Within LDA, P2TeO8 (space group Pnnm) (P21/c before relaxation) (remark: doubtful: it includes the strain energy of another functional's geometry) is found to have a formation enthalpy of -1.82 eV per atom.
TiMoN2 (space group P3m1) was studied in PBEsol (remark: doubtful: it includes the strain energy of another functional's geometry), where its formation enthalpy equals -1.17 eV per atom.
NiCoRuAl3 (space group P4mm) was studied in PET-OMat-S (machine-learned potential), where its formation enthalpy equals -0.64 eV per atom.
Within PBE, PdNi3Ge2Si2 (space group Pm) is found to have a formation enthalpy of -0.39 eV per atom.
Within optB86b-vdW, Ti5Nb2NiSi8 (space group Pm) (remark: doubtful: it includes the strain energy of another functional's geometry) is found to have a formation enthalpy of -0.61 eV per atom.
Within PBE, Hf4TiN5 (space group C2/m) (remark: doubtful: it includes the strain energy of another functional's geometry) is found to have a formation enthalpy of -1.71 eV per atom.
Within PET-OMat-S (machine-learned potential), Hf4S7Se (space group R3m) is found to have a formation enthalpy of -1.55 eV per atom.
Mg2CdSn5O8 (space group Pm) was studied in r²SCAN (remark: doubtful: it includes the strain energy of another functional's geometry), where its formation enthalpy equals -1.67 eV per atom.